Computed values

The point defect Mn_i in cubic SrTiO3 was studied in DD-RSH-CAM (remark: this charge state isn't settled), where its shortest Mn–O bond length, q = +7 equals 1.80 Å, its shortest Mn–O bond length, q = +3 equals 1.84 Å, its shortest Mn–O bond length, q = +2 equals 1.88 Å and its shortest Mn–O bond length, q = +1 equals 1.88 Å. Within r2SCAN meta-GGA, the point defect Mn_Ge in α-quartz GeO2 in No. 152 is found to have a shortest Mn–O bond length, q = -1 of 1.83 Å and a Mn dopant offset from the lattice site at q = -1 of 0.21 Å. Within r2SCAN meta-GGA, the point defect Mn_Ba in tetragonal BaTiO3 in No. 99 (remark: the perfect host is probably unstable at 0 K) is found to have a shortest Mn–O bond length, q = +2 of 1.81 Å, a Mn dopant offset from the lattice site at q = +2 of 1.26 Å, a shortest Mn–O bond length, q = +1 of 1.89 Å and a Mn dopant offset from the lattice site at q = +1 of 1.30 Å. The point defect Mn_Sr in Aurivillius-phase SrBi2Ta2O9 in No. 36 was studied in HSE06 hybrid DFT, where its shortest Mn–O bond length, q = +5 equals 1.83 Å, its Mn dopant offset from the lattice site at q = +5 equals 1.12 Å, its shortest Mn–O bond length, q = +3 equals 1.72 Å, its Mn dopant offset from the lattice site at q = +3 equals 1.03 Å, its shortest Mn–O bond length, q = +2 equals 1.78 Å and its Mn dopant offset from the lattice site at q = +2 equals 1.21 Å. The point defect Mn_Mg in MgAl2O4 spinel in No. 227 was studied in HSE06 hybrid DFT, where its shortest Mn–O bond length, q = 0 equals 1.99 Å and its Mn dopant offset from the lattice site at q = 0 equals 0.00 Å.